First-principles data

DD-PBE0 on HSE06 geometries predicts that O at an interstitial site adjacent to a Sc atom occupying a Si lattice site in 4H-CSi (4H polytype, charge 0, spin 1/2, on the quasi-cubic site of Si, about Cs symmetry, nucleus: Sc with 1 O at 2.03 Å and 5 C at 2.08 to 2.77 Å, part of the defect, 2.42 Å from the atom with the most spin) (remark: transition-metal guests' couplings missed their lab check) has an a_iso(⁴⁵Sc) of -23.1 MHz and a b(⁴⁵Sc) (where A∥ = a + 2b) of 5.30 MHz.
r²SCAN gives H at an interstitial site adjacent to an O vacancy defect in ferroelectric orthorhombic HfO2 (charge -3, at a 3-fold site of O, C1 symmetry, local vibrational mode: the 2nd highest of 3) (remark: the structure may be metastable in r2SCAN) a deuterium isotopic shift Δν in the harmonic approximation (D substituted for the defect H) of -321.2 cm⁻¹ and a harmonic H/D frequency ratio with the defect's H replaced by D of 1.368.
DD-PBE0 gives N on O's site in amorphous In-Ga-Zn oxide (In:Ga:Zn = 2:1:3) (at an O site originally bonded to Ga at 1.86 Å, Zn at 1.95 Å, Ga at 1.95 Å) (remark: a learned potential made the glass; not checked against measurements, and a related check on crystals missed; a single hole may be bound too weakly; one site in one model) an effective two-electron correlation energy (U_eff) of -1.05 eV.
HSE06 ΔSCF predicts that an O atom (bonded to 1 Si at 1.60 Å and 1 P at 1.60 Å with an angle of 148°; bonded to the added P; 3.0 Å into the amorphous SiO2 from the interface) at a Si dangling bond (backed by three O) with P in place of the Si (charge 0; 4.3 Å into the amorphous SiO2 from the interface) in a stack of SiO2/Si0.75Ge0.25(110) strained to Si (remark: atoms' shifts narrowly missed their lab check; one small model of the interface) has a core-level shift (CLS) of O 1s from its mean binding energy inside the pristine (defect-free) amorphous SiO2 of -0.08 eV.
HSE06 on r²SCAN+rVV10 geometries gives antipolar orthorhombic Pbca ZrO2 with an yttrium cation fraction of 12.5% and a compensating oxygen-vacancy concentration of 3.12% of O sites (Zr28Y4O62 SQS supercell, one configuration, matched to the polar phase's (001) plane at +2% biaxial strain, own lowest-energy orientation) (remark: not checked against measurements; a more distorted form of the stress-free polar phase is lower) a highest occupied energy level vs. that of the ferroelectric Pca2_1 film, aligned on the anions of -0.08 eV and a CBM position referenced to the CBM of the polar Pca21 film, using anion alignment of 0.25 eV.
r²SCAN predicts that GaAlAs2 (P-4m2) with a substitutional Si concentration of 3.4×10²⁰/cm³ (3.12% of Ga lattice sites) (chemically ordered alloy, ordered neutral dopants, lattice constants fixed at pristine r2SCAN values, dopant site symmetry -42m) (remark: not checked against measurements) has an average Si nearest-neighbor distance of 2.408 angstrom, a Si offset from the regular lattice position of 0.00 angstrom and a mean radius R1 of the replaced atom's first coordination shell in the dopant-free host of 2.460 angstrom.
r²SCAN+rVV10//rev-vdW-DF2 gives the reaction Al(N(CH3)2)(Me-amd)* → Al(N(CH3)2)* + Me-amd* on Al-terminated NiAl(100) (Me-amd: N,N'-dimethylacetamidinate) (remark: the same calculation in rev-vdW-DF2 missed its lab check) an activation barrier relative to the adsorbed reactant of 0.86 eV.
PBEsol ΔSCF on r²SCAN geometries gives a Ti atom (bonded to 3 N at 2.00 to 2.09 Å, 1 F at 2.12 Å and 1 O at 2.19 Å; bonded to the added F; in the electrode's outer plane that the polarization points away from) at interstitial F (2.1 Å into the orthorhombic Hf0.5Zr0.5O2 from the electrode's outer plane that the polarization points away from) in a stack of TiN(111)/o-Hf0.5Zr0.5O2/TiN(111) capacitor with 5.6 excess O atoms/nm² (remark: atoms' shifts narrowly missed their lab check; one small model of the interface; the oxide has a head-to-head domain wall) a Ti 2p3/2 CEBE (zero at EF, scale calibrated to one measured line) of 455.45 eV, a Ti 2p XPS chemical shift from the mean line of the electrode interior in the defect-free stack of -0.15 eV, a Ti 2p core-level shift in the initial-state approximation, relative to the average for atoms inside the electrode in the absence of the defect of 0.05 eV and a Ti 2p CLS, final-state part (ref. electrode interior mean, no defect) of -0.20 eV.
HISS predicts that a near-interface V_As–O defect at Al2O3 on the cation-terminated In0.5Ga0.5As(001) surface (d = 2.0 Å into In0.5Ga0.5As, measured from interface 1 (Al2O3 on the upper, cation-terminated (001) face of In0.5Ga0.5As)) (remark: one site in one model; one charge is only metastable; includes a wider rearrangement of the stack; the same calculation in HSE06 missed its lab check) has a +1/0 trap level above the In0.5Ga0.5As valence band edge of 1.29 eV and a +1/-1 trap level above the In0.5Ga0.5As valence band edge of 1.06 eV.
r²SCAN gives single-layer SnS-type SnGeS2 with upper Ge/S and lower Sn/S atoms (diagonal-polar structure, own optimized cell) (remark: not checked against measurements) a relative energy E_rel with the polar configuration as reference of 108.85 meV per 4-atom cell.
HSE predicts that a Mg atom occupying an In lattice site adjacent to a Ge atom occupying an In lattice site in bixbyite In2O3 (Ia-3) (charge +1, spin 1/2, on the In site with 6 O at a mean 2.18 Å and the In site with 6 O at a mean 2.19 Å, about C1 symmetry, nucleus: O with 1 Mg at 2.09 Å and 3 In at 2.21 to 2.23 Å, 2.53 Å from the atom with the most spin) (remark: a lower, rearranged state exists) has a ¹⁷O isotropic hyperfine coupling constant of -30.2 MHz, an anisotropic ¹⁷O hyperfine coupling constant b (A∥ = a + 2b) of -24.5 MHz, an e²qQ/h for ¹⁷O of -1.82 MHz, a η of 0.58, a N↑ − N↓ in the atom's Voronoi cell of 0.145 electrons and a s contribution to the site's PAW-sphere spin magnetisation of 0.005 electrons.
r²SCAN+rVV10//rev-vdW-DF2 predicts that the reaction Ru(PhEt)* → Ru(cyclo[C(CH2CH2)CHCHCHCHCH])* + H* on Ru(10-15) precovered with 13.3 O per nm² (1.35 nm² cell, PhEt: ethylbenzene) (remark: this method puts whole depositions too far uphill; the layer rearranges into a higher form than its reference, and a lower one may exist; the search may have missed a lower arrangement of the layer) has a reaction energy for separately adsorbed reactants and products of 1.47 eV.
HISS predicts that interstitial H near the interface of orthorhombic Hf0.5Zr0.5O2(100) on amorphous Al2O3 (6.4 Å into the orthorhombic Hf0.5Zr0.5O2 from interface 1, bonded to 1 O at charge +1, bonded to 1 Hf + 2 Zr at charge -1) (remark: one site in one model; the H stays a proton, with its electrons on the stack's own atoms; the same calculation in HSE06 missed its lab check) has an effective correlation energy U (negative for negative-U behavior), charge state 0 of -2.78 eV.
r²SCAN+rVV10//rev-vdW-DF2 predicts that solid Hf(C5H15N2Si)3Cl (C5H15N2Si has SMILES CN(C)[N-][Si](C)(C)C) (molecular crystal, P21/c symmetry, primitive-cell Z = 4, hypothetical structure with the Zr analogue as template) (remark: the same calculation in rev-vdW-DF2 missed its lab check on differences between like compounds) has a magnitude of the static lattice energy (vibrations neglected) of 138.6 kJ/mol and a ΔH_subl at 298 K (est., static energy less 2RT) of 133.6 kJ/mol.
r²SCAN on HSE06 geometries predicts that a Nb atom occupying a Mg lattice site in MgO (Fm-3m) (charge +1, spin 1, about D4h symmetry, nucleus: Nb with 6 O at 2.11 to 2.18 Å, part of the defect and with the most spin) (remark: not checked against measurements) has a nuclear quadrupole coupling constant for niobium-93 of 53.4 MHz.
harmonic transition-state theory on r²SCAN+rVV10//rev-vdW-DF2 predicts that the reaction N2* → 2 N* on Al-terminated D023-ZrAl3(110) (remark: the same calculation in rev-vdW-DF2 missed its lab check on barriers) has a log10(kf/s⁻¹) at 200 °C of 10.3, a log10(kf/s⁻¹) at 300 °C of 10.8, a log10(kf/s⁻¹) at 400 °C of 11.2, a log10 kb (s⁻¹ per site, unit coverages) at 300 °C of -10.7 and a log10 of the reactive sticking probability at 300 °C of -0.7.
HISS predicts that the Ge_Si point defect near the interface of SiO2 on Si3N4 (layer: amorphous SiO2, distance from interface 2: 0.9 Å, bonded atoms: 1 N + 3 O) (remark: one site in one model; the same calculation in HSE06 missed its lab check) has a 0/-2 trap level above the valence band edge of amorphous Si3N4 of 3.82 eV.
harmonic transition-state theory on optB88-vdW//rev-vdW-DF2 predicts that the reaction Co(acac)2* → Co(CH3C(O)CHC(CH2)O)(acac)* + H* on Co/Si-terminated CoSi(100) precovered with 5.1 CH3 per nm² (1.56 nm² cell, acac: acetylacetonate) (remark: the same calculation in rev-vdW-DF2 missed its lab check on clean surfaces' barriers; any barrier to entering the layer is left out; may be too fast, as any rise to the separated fragments isn't counted) has a log10 of the reactive sticking coefficient at 300 °C, neglecting site blocking by the layer of -6.4.
rev-vdW-DF2 predicts that SiH4 on Cl-precovered Rh(211) (5.6 Cl/nm²) (supercell area of 1.07 nm²) (remark: an adsorbed state may be short-lived; only a state on top of the layer, and a chemisorbed one may have been missed; it may split as it lands) has a Bader charge on the adsorbate (net) of 0.00 e, a work function shift upon adsorption of 0.00 eV and a highest-frequency harmonic mode of the adsorbate of 2178 cm⁻¹.
harmonic transition-state theory on rev-vdW-DF2 gives the reaction Ta(NH2)I5* → Ta(NH)I5* + H* on N-terminated ε-TaN(10-11) (remark: this method missed its lab check on barriers; a pose with a barely broken bond is lower; only an estimate, as no saddle converged) a log10 kb (s⁻¹ per site, unit coverages) at 300 °C of 4.3.
rev-vdW-DF2 gives an ordered monolayer of the phosphonic acid C11H26NO3P (R-PO(OH)2 → RPO3H* + ½ H2, R = 11-aminoundecyl) on uncoated TiN(100) substrate (coverage 3.74 molecules nm⁻², 1 per surface cell) a total number of gauche linkages in the tails of 0 per cell, a mean number of adsorbate–substrate bonds of 2 per molecule and an average O(molecule)–Ti(surface) bond distance of 2.07 angstrom.
GGA-PBEsol predicts that In-Gd co-doped h-BN-like AlN (4.17% In, 4.17% Gd of cation sites), constrained to be planar (cell and ions relaxed to zero stress, single Al44In2Gd2N48 SQS cell) (remark: not checked against measurements) has a lattice constant a of 3.350 angstrom and a cell length c of 4.246 angstrom.
DFT-LDA predicts that BaTiO3 (perovskite, 8 f.u. cell, 1 Ta in place of Ti, 1 N in place of O) (minimum-energy configuration among those sampled, fully optimized, Cm symmetry, a ≤ b ≤ c in pseudocubic notation) (remark: the same calculation in PBEsol on the r2SCAN+rVV10 structure missed its lab check) has an ε∞ along a of 6.25, a high-frequency dielectric constant along b of 6.25 and an ε^∞_cc of 6.52.
HSE predicts that a vanadium atom occupying a Hf lattice site in zircon-type HfO4Si (charge -1, spin 1, about Cs symmetry, nucleus: O with 1 Si at 1.62 Å, 1 V at 2.01 Å and 1 Hf at 2.20 Å, 2.01 Å from the atom with the most spin) has a ¹⁷O isotropic hyperfine coupling constant of 5.64 MHz, an anisotropic ¹⁷O hyperfine coupling constant b (A∥ = a + 2b) of -0.85 MHz, an e²qQ/h for ¹⁷O of 3.14 MHz, a η of 0.86, a N↑ − N↓ in the atom's Voronoi cell of 0.026 electrons and a s contribution to the site's PAW-sphere spin magnetisation of -0.001 electrons.